DFT results

compound, symmetry, system, lab value, theory, remark, result
intermetallic PtCuAl₄, I422, -, -, DFT (PBEsol), -, "near-Fermi-level density of states (DOS, window half-width ≈ 0.4 eV) 0.366 states/eV per atom"
S4 Se1 Sn2 Te3 Zr2, -, 2D slab, -, WC, -, "near-Fermi-level density of states (DOS, window half-width ≈ 0.4 eV) 0.292 states/eV per atom"
intermetallic AuInSn, Amm2, -, -, r2SCAN meta-GGA, -, "near-Fermi-level density of states (DOS, window half-width ≈ 0.4 eV) 0.354 states/eV per atom"
intermetallic Nb₂W₂Mo, I4/mmm, "neutral W on the Mo site, simulation box of 25 atoms", -, DFT-LDA, -, "near-Fermi-level density of states (DOS, window half-width ≈ 0.4 eV) 0.513 states/eV per atom"
intermetallic Li₂AuCd, Fm3̄m, -, -, DFT (PBEsol), -, "near-Fermi-level density of states (DOS, window half-width ≈ 0.4 eV) 0.289 states/eV per atom"
LaPtIn, P-62m, "Pb substituting for In, 11.1% Pb", -, WC, -, "near-Fermi-level density of states (DOS, window half-width ≈ 0.4 eV) 0.605 states/eV per atom"
Hf2 S5 Se1 Ta1, P3m1, "neutral vacant S site (site 5 of 5), simulation box of 36 atoms", -, DFT (PBE), -, "near-Fermi-level density of states (DOS, window half-width ≈ 0.4 eV) 0.227 states/eV per atom"
intermetallic Th₈Cd₃Cu, P422, -, -, r2SCAN meta-GGA, -, "near-Fermi-level density of states (DOS, window half-width ≈ 0.4 eV) 1.107 states/eV per atom; alloy formation enthalpy from the I4/mcm parent compounds Th₂Cu and Th₂Cd 20.06 meV per atom"
MnS (manganous sulfide), Fm3̄m, -, "MnS (α, Fm-3m): ordered moment = 5 μB (for Mn, low temperature, neutron diffraction)", DFT (PBE), -, "near-Fermi-level density of states (DOS, window half-width ≈ 0.4 eV) 0.445 states/eV per atom; spin polarization near the Fermi level -0.70 %; max. atomic spin moment m_s 4.444 μ_B"
Nb1 S3 Se1 W1, P3m1, "neutral S on the W site, simulation box of 24 atoms", -, PBE+D3(BJ), doubtful, "near-Fermi-level density of states (DOS, window half-width ≈ 0.4 eV) 0.540 states/eV per atom"
intermetallic Ni₂GaAl, P4/mmm, -, -, revTPSS, -, "near-Fermi-level density of states (DOS, window half-width ≈ 0.4 eV) 0.447 states/eV per atom"
Co2 Fe1 In2 Ni1 Zr4, Amm2, -, -, DFT (PBEsol), -, "near-Fermi-level density of states (DOS, window half-width ≈ 0.4 eV) 0.906 states/eV per atom; alloy formation enthalpy from the Cmmm parent compounds Zr₂CoNiIn and Zr₂CoFeIn 8.136 meV per atom"